Q: What does DFT-r2SCAN give for TbPd2Ge (Pnma, #62)?
A: The quadrupole coupling size (Ge) is 24.7 MHz and the highest NQR line (Ge) is 3.93 MHz.

Q: What does r²SCAN+rVV10 give for Ba5P2O2 (Fmmm, #69)?
A: The electron density of states mass is 0.40 m_e, the effective density of conduction states at 300 K is 6.4e+18 per cm³, the distance to the next conduction band is 0.22 eV, the hole mass is 1.1 m_e, the hole density of states mass is 2.6 m_e and the effective density of valence states at 300 K is 1e+20 per cm³.

Task: estimate the DFT-r2SCAN result for Au2ZnIn (Pmmn, #59).
Answer: mean Bader charge (Au) -0.65 e, mean Bader charge (Zn) 0.53 e and mean Bader charge (In) 0.77 e

Q: What does DFT-r2SCAN give for HfTi2Ni (P4/mmm, #123)?
A: The colour CIELAB (L*) is 79, the colour CIELAB (a*) is 4, the colour CIELAB (b*) is 8 and the colour CIELAB (C*) is 9.

Q: What does r²SCAN shifted to the HSE06 gap give for YBiMg2O6 (R3, #146)?
A: The refractive index at 589 nm (across c) is 2.10 and the refractive index at 589 nm (along c) is 2.03.

Q: What does DFT-r2SCAN give for Zr3Rh2Cu (Cmmm, #65)?
A: The bulk modulus is 158 GPa.

Task: estimate the DFT-r2SCAN result for TiTaFe2 (P4/mmm, #123).
Answer: resistivity times mean free path along worst axis 10.9 ×10⁻¹⁶ Ω m² and spin polarisation of current 67 %

Q: What does DFT-r2SCAN give for MgCN2 (I-42d)?
A: The volume is 14 Å³ per atom.

Q: What does r²SCAN with spin–orbit coupling give for CrCo2Pd6 (Fmmm)?
A: The magnetic anisotropy constant is 0.71 MJ/m³, the magnetic anisotropy energy is 0.19 meV per magnetic atom and the spin magnetisation is 0.16 T.

Q: What does DFT-r2SCAN give for Tl3HgCd2F9 (P-3m1, #164)?
A: The nearest neighbours (Cd–F) is 2.19 Å, the nearest neighbours (Hg–F) is 2.27 Å and the nearest neighbours (Tl–F) is 3.03 Å.

Task: estimate the DFT-r2SCAN result for CaCu5-type LaNi5.
Answer: elastic constant (C11) 215 GPa, elastic constant (C12) 114 GPa, elastic constant (C13) 96.4 GPa, elastic constant (C33) 280 GPa and elastic constant (C44) 66.1 GPa
When it is measured, the C11 is 190 GPa (hexagonal), the C12 is 96.9 GPa (hexagonal), the C13 is 84.8 GPa (hexagonal), the C33 is 230 GPa (hexagonal) and the C44 is 59.9 GPa (hexagonal).

Q: What does r²SCAN+rVV10 give for CrTaTe4 (C2/m)?
A: The nearest neighbours (Cr–Te) is 2.73 Å and the nearest neighbours (Ta–Te) is 2.77 Å.

Task: estimate the DFT-r2SCAN result for CeMn2Ge2 (I4/mmm, #139).
Answer: magnetic moment 0.0 μB per atom
Experiment gives it a saturation moment per atom of 0.62 μB (ThCr2Si2 type, powder, 4.2 K, at 20 kOe, Faraday method).

Q: What does DFT-r2SCAN give for Sc3PdGe3 (C2/m, #12)?
A: The elastic constant (C44) is 67.0 GPa, the elastic constant (C55) is 56.4 GPa, the elastic constant (C66) is 65.8 GPa, the elastic constant (C15) is 3.3 GPa, the elastic constant (C25) is 3.1 GPa and the elastic constant (C35) is 2.6 GPa.

Q: What does r²SCAN+rVV10 give for Rb3GdI6 (C2)?
A: The mean Bader basin volume (Rb) is 30.3 Å³, the mean Bader basin volume (Gd) is 18.5 Å³ and the mean Bader basin volume (I) is 57.7 Å³.

Task: estimate the DFT-HSE06 result for RbMnVO4 (P63, #173).
Answer: calculated band gap 3.8 eV

Q: What does DFT-r2SCAN give for LaPt2Ge3 (I4/mmm)?
A: The absorption of a small sphere in water (400 to 700 nm) is 16 μm²/μm³ and the absorption of a small sphere in water (700 to 1350 nm) is 7.2 μm²/μm³.

Q: What does DFT-r2SCAN give for CsTa3O6(SeO3)2 (P-3m1)?
A: The elastic constant (C11) is 204 GPa, the elastic constant (C12) is 71.3 GPa, the elastic constant (C13) is 23.5 GPa, the elastic constant (C33) is 37.1 GPa, the elastic constant (C44) is 18.1 GPa and the elastic constant (C14) is 6.3 GPa.

Q: What does DFT-r2SCAN give for Co12P7 (P-6, #174)?
A: The states at the Fermi level is 0.41 per eV per atom.

Q: What does DFT-r2SCAN give for La3Mg2Au3In (Amm2, #38)?
A: The interband ε2 (3 eV) is 8.1 and the interband ε2 (5 eV) is 6.7.

Q: What does r²SCAN+rVV10 give for Na2BaS2 (P-3m1, #164)?
A: The electrons per atom (filled shells, Ba 5p) is 6.0, the band centre from the valence band top (filled shells, Ba 5p) is -11.49 eV, the electrons per atom (filled shells, S 3p) is 5.4 and the band centre from the valence band top (filled shells, S 3p) is -0.68 eV.

Q: What does DFT-r2SCAN give for SrFeOSe (Pnma, #62)?
A: The electron density of states mass is 3.9 m_e, the effective density of conduction states at 300 K is 1.9e+20 per cm³, the distance to the next conduction band of its spin is 0.00 eV, the hole mass is 12 m_e, the hole density of states mass is 16 m_e and the effective density of valence states at 300 K is 1.6e+21 per cm³.

Task: estimate the DFT-r2SCAN result for LaVOTe2 (C2/m, #12).
Answer: mean Bader basin volume (La) 20.4 Å³, mean Bader basin volume (V) 11.7 Å³, mean Bader basin volume (O) 13.2 Å³ and mean Bader basin volume (Te) 35.0 Å³

Task: estimate the DFT-r2SCAN result for Ti2NbRh5 (Pbam, #55).
Answer: quadrupole coupling size (Nb) 32.2 MHz and highest NQR line (Nb) 5.31 MHz